crystal, symmetry, case, theory, result
Fe4GaIn, "P-3m1, no. 164", 1/1 SL, TASK, density of states within about 0.4 eV of the Fermi energy 0.321 states/eV per atom; spin polarization P close to the Fermi level -9.68 %; highest spin magnetic moment among all atomic sites 2.676 μ_B
germanium phosphide, -, "isolated sheet, parallel-stacked bilayer, P on top of P", HISS, E_vac − E_CBM 4.30 eV